parallel GaSe homobilayer undergoing a sliding-induced stacking transition from AbbA BccB to AbbA CaaC, compressed along the stacking direction at 4 GPa, stacking written bottom first, anions in caps
functional: optB86b-vdW
remark: not checked against measurements
lattice parameter fixed to that of the isolated monolayer: 3.773 Å
change in the electrostatic potential step (top vacuum minus bottom vacuum): 101.8 mV
switchable 2D polarisation (half the magnitude of the change in vertical dipole per unit area): 0.451 pC/m
monolayer C<sub>11</sub>^2D: 73.6 N/m
monolayer C<sub>12</sub>^2D: 16.7 N/m

Ir(cyclo[CCH<sub>2</sub>CH<sub>2</sub>CHCHCH<sub>2</sub>CH<sub>2</sub>CH])(MeCp)* ⟶ Ir(MeCp)* + cyclo[CCH<sub>2</sub>CH<sub>2</sub>CHCHCH<sub>2</sub>CH<sub>2</sub>CH]* over iridium(100)
functional: optB88-vdW//rev-vdW-DF2
remark: the same calculation in rev-vdW-DF2 missed its lab check; an adsorbate's ring lies on the surface, and has nearly left its metal; a much lower path may exist; no saddle, and the path may rise further
proposed-path barrier height above the adsorbed initial state: 0.99 eV

Ge(100)-p(2×2) (clean, buckled dimers), In atom (in CH3In; bonded to C, and to 2 Ge of the surface) of the adsorbed product of the step InMe2* → InMe* + Me* (earlier: InMe3 dissociates at its bond to Me), surface coverage 0.78 nm⁻²
functional: HSE06 ΔSCF on r²SCAN+rVV10 geometries
remark: not checked against measurements; the product may have lower forms
ΔCEBE(In 3d5/2) relative to In bonded to 3 C in gas-phase InMe3: -1.44 eV

a shorted capacitor of polar (Pca21) Hf0.5Zr0.5O2 (111) between Ir(111) electrodes, 6 cation planes thick, ordered alloy, fcc Ir strained to fit the film, abrupt single-domain model, polarization counted from cubic fluorite, with 1 O added for each outermost cation at its top interface
functional: r²SCAN+rVV10
remark: not checked against measurements
average electron barrier of the two contacts, poled up minus poled down: -0.13 eV
up-polarity energy with respect to down polarity: -1.16 J m-2
first-order estimate of the voltage applied to the top electrode for equal stability of both polarities: 1.86 V